Formula & Space group & Case & Functional & Remark & Result \\
\hline
ordered Ta₀.₅Nb₀.₅C & #59 & - & PBEsol & - & compression modulus 332 GPa \\
stannite-type HgCu₂GeTe₄ & - & on the lattice of Cu2HgSnTe4 & r²SCAN & - & mean nearest-neighbour distance 2.661 angstrom; average nearest-neighbor distance at the 4-coordinate Ge site 2.686 angstrom \\
ordered Ga₀.₇₅Al₀.₂₅P₀.₅As₀.₅ & #160 & - & r²SCAN & - & theoretical direct band gap 1.584 eV \\
ordered Sn₀.₅Ge₀.₅ & #25 & - & r²SCAN & metallic, and in good metals electrons carry most of the heat; the lattice part leaves out scattering by electrons, so may be too high & wavenumber of the lowest-lying optical phonon at the Brillouin zone centre (negative if imaginary) 43.97 cm-1; lattice thermal conductivity (κ_xx + κ_yy + κ_zz)/3 at 300 K 19.28 W/m·K; Tr(κ_L)/3 at 300 K with zero isotopic mass variance 20.63 W/m·K \\
AuIn & I41/amd & - & r²SCAN & doubtful & mean carrier speed at the Fermi energy 10.66 10⁵ m/s \\
titanite-type CaGe₂O₅ & #15 & - & HSE06 & - & theoretical energy band gap 4.63 eV \\
NiCoZr₂ & #11 & +1% biaxial strain in the (001) plane, other dimensions held & HSE06 & - & theoretical energy band gap 0.00 eV \\
MgSiO₃ post-perovskite & #63 & +1% uniaxial strain along [010] & r²SCAN & - & strain-induced change in total energy 1.038 meV per atom; tension-positive uniaxial stress 4.086 GPa \\
Ni₅Fe & #187 & - & r²SCAN & - & crystal density 9.012 g/cm³; mean nearest-neighbour distance 2.466 angstrom; a 2.466 angstrom; c lattice constant 12.22 angstrom; average nearest-neighbor distance at the 12-coordinate Fe site 2.480 angstrom \\
TaLuN₂O & #26 & - & PBEsol & - & static dielectric constant 37.4 \\
SnSi₅ & #119 & - & BEEF-vdW & - & volume per atom 22.7 Å^3/atom \\
Ge3SiO8 & P2/m & - & PET-OMAD-S (machine-learned potential) & - & volume per atom 9.0 Å^3/atom \\